Calculated properties

| Compound | Space group | Method | Total magnetic moment per atom [μB/atom] |
|---|---|---|---|
| calcium lanthanum nitride Ca2LaN2 | No. 166 | r2SCAN+rVV10 | 0.00 |